Mg14ZrAl in Amm2, Au substituting for Mg (site 5 of 7), 1 in 28
functional: r²SCAN
density of states within about 0.4 eV of the Fermi energy: 0.422 states/eV per atom

UOTe (uranium oxide telluride) in P4/nmm
functional: rVV10+U
remark: doubtful
density of states within about 0.4 eV of the Fermi energy: 0.127 states/eV per atom
spin polarization near the Fermi level: 34.96 %

La₃Co₂Sn₇ in P2/m, neutral tin vacancy (VSn) (site 1 of 4), 24-atom host supercell
functional: r²SCAN
density of states within about 0.4 eV of the Fermi energy: 0.616 states/eV per atom

rock-salt indium monoarsenide in Fm-3m, tantalum replacing indium (TaIn), 1 out of 16
functional: r²SCAN+D3(BJ)+SOC
density of states within about 0.4 eV of the Fermi energy: 0.432 states/eV per atom